revPBE predicts that GePbC2 (space group R3m) has a density of electronic states g(E) within roughly 0.2 eV on either side of the Fermi level of 0.321 states/eV per atom and a mean Fermi speed of 6.330 10⁵ m/s.
TPSS predicts that AuBrClIn (space group No. 38) (constrained to the AgInClBr lattice) (remark: doubtful) has a density of electronic states g(E) within roughly 0.2 eV on either side of the Fermi level of 0.203 states/eV per atom.